Calculated properties

B at the Σ9 (114)[1-10] symmetric tilt grain boundary in bcc W, most stable site, one solute atom per 0.85 nm²
functional: DFT (r2SCAN)
nearest W neighbour distance from the B solute: 2.27 Å
Bader partial charge of the B impurity atom: -1.21 e
Voronoi volume of the B solute: 11.0 Å3